monoclinic HfO2 [P21/c], C on O's site next to N on O's site, charge +2, spin 1/2, on the O site with 3 Hf at a mean 2.08 Å and the O site with 3 Hf at a mean 2.08 Å, about C1 symmetry, nucleus: Hf with 5 O at 2.05 to 2.15 Å, 1 N at 2.25 Å and 1 C at 2.27 Å, 2.27 Å from the atom with the most spin
functional: DD-PBE0 on HSE06 geometries
net spin on the atom (in its Voronoi cell): 0.145 electrons

amorphous SiO2 with 4.1 OH/nm², reaction O-H* + Mo(NMe2)4 → O-Mo(NMe2)3* + HNMe2 (Mo(NMe2)4 = tetrakis(dimethylamido)molybdenum) at a full inhibitor layer of acetic acid (bound by AcOH + OH* → C2H3O2* + H2O; 3.4 per nm²), at a gas pressure of 10 Pa, in a 1.45 nm² simulation cell
functional: transition-state theory on rev-vdW-DF2//r2SCAN+rVV10
remark: not checked against measurements; from a constrained structure, not a true saddle; one patch of a glass that a learned potential made; the slab has a lower form; with estimated vibrations
log10 of the net rate per site in s⁻¹, ignoring competing reactions (150 °C): -10.8
log10 of the net rate per site in s⁻¹, ignoring competing reactions (250 °C): -9.7
log10 of the net rate per site in s⁻¹, ignoring competing reactions (350 °C): -8.9

Mo thermal ALD process MoO2I2/HI/H2 on Mo(110), doses: 10 Pa for 2 s then 100 Pa for 10 s then 100 Pa for 10 s, with 5 s purges
functional: a mean-field microkinetic model on optB88-vdW//rev-vdW-DF2 (worse than guessing on published processes)
remark: this model missed its lab check; saturation is unsure, as dense layers rebuild the surface; no growth of Mo, with solid MoO2 favoured; that may be false, as this functional puts deposition too far uphill
net Mo growth per cycle (100 °C): 0.00 atoms/nm²
net Mo growth per cycle (200 °C): 0.00 atoms/nm²
net Mo growth per cycle (300 °C): 0.00 atoms/nm²
net Mo growth per cycle (400 °C): 0.00 atoms/nm²

gas-phase dissociative ionization e⁻ + InF3(NCMe) → InF3 + MeCN⁺ + 2 e⁻, NCMe: acetonitrile
functional: B2GP-PLYP-D3(BJ)//ωB97X-D3(BJ)
remark: not checked against measurements
thermochemical threshold energy at 0 K: 13.24 eV